Calculated properties

| Compound | Space group | Method | Result |
|---|---|---|---|
| HfMnGa5 | P4/mmm, No. 123 | r2SCAN | Hf-5d N(E_F) per eV per Hf atom 0.45; Mn-3d N(E_F) per eV per Mn atom 0.56; Ga-4s N(E_F) per eV per Ga atom 0.028; Ga-4p N(E_F) per eV per Ga atom 0.13 |
| Ba4Sr3Ca4 | C2/m, No. 12 | r2SCAN | Ba-5d N(E_F) per eV per Ba atom 1.03; Sr-4d N(E_F) per eV per Sr atom 0.81; Ca-3d N(E_F) per eV per Ca atom 0.53 |